Computed values

Compound, System, Functional, Remark, Result
gaseous Fe(CO)4(NH3), name: amminetetracarbonyliron, B2GP-PLYP-D3(BJ)//ωB97X-D3(BJ), not checked against measurements; the double hybrid and the other functionals disagree, vertical ionization potential 8.70 eV; AIE 8.11 eV
amorphous In-Ga-Zn oxide (In:Ga:Zn = 1:1:2), "O atom (bonded to 1 In, 1 Ga and 1 Zn; 3.05 Å from the defect) at an O vacancy (charge 0; the missing O was bonded to 2 Ga and 1 Zn; nearest metals Ga at 1.6 Å, Ga at 1.6 Å, Zn at 2.4 Å, Zn at 3.2 Å and Zn at 3.6 Å)", r2SCAN, not checked against measurements; a learned potential made the glass; with the core hole its sign may differ, "initial-state O 1s core-level shift (CLS) from the mean O binding energy in the defect-free film -0.23 eV; initial-state contribution to the O 1s binding energy shift, referenced to the same atom with no defect present -0.04 eV"
rutile magnesium difluoride, interstitial copper atom, r2SCAN with HSE06 band edges, a lower state may be missing; less sure for a partly filled d or f shell; a charge may not be stable; an unsure finite-size correction; the carriers may be the host's own; the host's gap may be too narrow, (3+/2+) thermodynamic transition level above the valence band edge 0.29 eV; (3+/2+) thermodynamic transition level below the conduction band edge 9.18 eV
amorphous InGaZnO_x (In/Ga/Zn molar ratio 3/2/1), "Ga atom (bonded to 6 O; 2.38 Å from the defect) at interstitial H (charge -1; as a hydroxyl; nearest metals Ga at 2.4 Å, Zn at 2.6 Å, In at 2.7 Å, Ga at 2.8 Å and In at 2.9 Å)", LAK on r2SCAN geometries, "such values missed their lab check; a learned potential made the glass; it may ionize in a larger cell; metals trap two of the electrons, and in HSE06 such forms are almost never as stable as charge +1", C_Q (e²qQ/h) of ⁷¹Ga 11.9 MHz